Calculated properties

DFT-r2SCAN gives calcium digermanide [#164] an interband ε$_2$ at 3 eV of 22 and an interband ε$_2$ at 5 eV of 8.4.
DFT-r2SCAN gives CaZnSi$_2$N$_4$ [#82] a minimum Si–N interatomic distance of 1.74 Å, a minimum Zn–N interatomic distance of 2.16 Å and a minimum Ca–N interatomic distance of 2.31 Å.
DFT-r2SCAN predicts that YRhO$_3$ [#63] has a second-order elastic constant C$_{11}$ of 431 GPa, a second-order elastic constant C$_{12}$ of 133 GPa, a second-order elastic constant C$_{13}$ of 111 GPa, a second-order elastic constant C$_{22}$ of 297 GPa, a second-order elastic constant C$_{23}$ of 173 GPa and a second-order elastic constant C$_{33}$ of 390 GPa.
r²SCAN+rVV10 predicts that RbBiGeS$_4$ [#14] has a Bader partial charge averaged over Rb sites of 0.84 e, a Bader partial charge averaged over Bi sites of 1.42 e, a Bader partial charge averaged over Ge sites of 1.41 e and a Bader partial charge averaged over S sites of -0.92 e.